compound; symmetry; system; theory; remark; result; measured
HfRhSn; Pnma; -; PET-OMAD-S (machine-learned potential); -; bulk modulus B 128 GPa; -
tetragonal Hf₄NbN₄; No. 87; pressure: 20 GPa; r2SCAN; -; average volume per atom 11.7 Å³ per atom; -
monoclinic HfTi₂PdNi₃Sb₄; No. 6; -; PBEsol; -; formation energy -0.52 eV/atom; -
Sc6MnZnN2; R32; -; M06-SX; -; max. atomic spin moment ms 4.474 μ_B; -
orthorhombic AgPdNiGa; No. 47; -; PBEsol; doubtful: it relaxed to a cell whose proportions differ from the given one's by over 8%; formation energy -0.26 eV/atom; -
rhombohedral SrPtBr₆; No. 148; -; MS0; -; formation energy -1.08 eV/atom; -
tetragonal AgYF₄; No. 123; -; HSE06; -; computed energy gap 4.75 eV; -
rhombohedral Mn₃WO₆; No. 148; [112̄0] axis strained by -1.5%, remaining dimensions unchanged; HSE06; not the ground state; total magnetic moment per atom 1.50 μB per atom; -
B2 RhAl; No. 221; ε_biax = -1% in the (110) plane; AM05; -; "average DOS within approximately ±0.2 eV of the Fermi level 0.294 states/eV per atom; average Fermi velocity 5.398 10⁵ m/s"; -
monoclinic LaY₅Sb₆; No. 12; shear strain of +1.5% between the [100] and [010] directions; PBEsol; -; "average DOS within approximately ±0.4 eV of the Fermi level 0.177 states/eV per atom; strain energy 0.780 meV per atom; τ 0.561 GPa"; -
Ta3Pd; Cmmm; -; HSE06; -; lowest zone-center optical phonon frequency (negative if imaginary) 54.60 cm⁻¹; -
BaCo2Si; P63/mmc; -2.4% biaxial strain in the (0001) plane; PBEsol; doubtful; "lattice parameter c 11.15 Å; (0001) out-of-plane strain 1.101 %"; -
rhombohedral Ti₂CoPtSi₂; No. 160; -; r2SCAN; -; average DOS within approximately ±0.2 eV of the Fermi level 0.567 states/eV per atom; -
tetragonal Mo₄Fe; No. 87; -; r2SCAN-L; doubtful: it includes the strain energy of another functional's geometry; formation energy 0.10 eV/atom; -
orthorhombic NiGaF₅; No. 71; -; r2SCAN; doubtful; mh* (harmonic average over directions) 8.420 m₀; -
Co5CuAl4; P4/mmm; -; PBEsol+DMFT; -; "largest long-lived d-shell local moment in the paramagnetic state 0.320 μ_B; maximum instantaneous local moment of a d shell 1.397 μ_B; effective mass enhancement 1.531"; -
monoclinic K₂HgSnS₄; No. 5; -; M08-HX; -; computed energy gap 5.00 eV; -
monoclinic MgZnHg₄S₆; No. 8; -; HSE06; -; average volume per atom 24.3 Å³ per atom; -
cubic Hf₄GaO₈; No. 216; (001) plane strained biaxially by -1.5%, remaining dimensions unchanged; HSE06; -; computed energy gap 0.00 eV; -
tetragonal Ru₂NiPtSi₂; No. 123; -; PBEsol; -; formation energy -0.37 eV/atom; -
Co3Cu3Sn2; Pmmm; -; PBEsol; -; average volume per atom 12.9 Å³ per atom; -
trigonal Ti₅NbC₃; No. 157; -; SCAN+rVV10; -; formation energy -0.72 eV/atom; -
Y6Sc2O; Fm-3m; -; PBEsol; -; ν_VRH 0.329; -
CdTe; P42/mnm; +1.12% shear strain between [001] and [110]; GLLB-SC; -; conduction-band effective mass 0.10 m₀; unstrained CdTe (F-43m): electron mass = 0.11 m_e (298 K)